At the optB88-vdW//rev-vdW-DF2 level, decomposition of adsorbed CHCCHCCH to adsorbed CHCCH and adsorbed CHC on the Mo(321) surface (remark: the same calculation in rev-vdW-DF2 missed its lab check) shows an intrinsic activation energy of the surface step, from the adsorbed reactant of 0.93 eV.